r²SCAN+rVV10 predicts that the (0001) surface of TlDyTe2 (R-3m) (ending in half a plane of Tl over Te) (remark: 4f levels left out) has a half the trace of the surface stress tensor (tensile positive) of 0.2 N/m.
r²SCAN+rVV10 predicts that Fe₃Ba₄Se₁₀(011) surface (P2₁/c) (Ba termination above Se) has a change in distance of the outermost Ba atoms from the slab midplane on relaxation of -0.22 Å.
DFT-r2SCAN gives a random alloy of Sc0.75Mn0.25Se (Fm-3m) an E_mix of 10.5 meV per atom, an Ω (regular solution model) of 0.112 eV per shared site, a ρ_calc of 5.18 g/cm3 and a relative volume deviation from Vegard's law of 0.1 %.
DFT-r2SCAN predicts that the (10-10) surface of K3Na(SO4)2 (P-3m1) (ending in half a plane of KNa over 2 O) has a change in distance of the outermost Na atoms from the slab midplane on relaxation of -0.23 Å and a change in distance of the outermost K atoms from the slab midplane on relaxation of -0.54 Å.